HSE06 (partly with r2SCAN force constants) + T-matrix and Boltzmann transport predicts that O on N's site in beta-Si3N4 (space group P63/m) (2c (on the threefold axis) N site, charge +1, no free-carrier scattering, averaged over directions) (remark: the same calculation in r2SCAN missed its lab check on dopants that give free carriers; the defect's scattering is probably a little low; this method makes the pure crystal's conductivity far too high) has a lattice thermal conductivity (LTC) with 1 × 10^17 defects/cm^3 at T = 300 K of 204 W/m-K, a κ_ph (T = 300 K, n_def = 1 × 10¹⁸ cm⁻³) of 204 W/m-K, a κ_ph (T = 300 K, n_def = 1 × 10¹⁹ cm⁻³) of 202 W/m-K, a 300 K lattice thermal conductivity at a defect density of 1E20 cm-3 of 186 W/m-K and a lattice part of the thermal conductivity at 300 K with 1 × 10²¹ defects per cm³ of 131 W/m-K.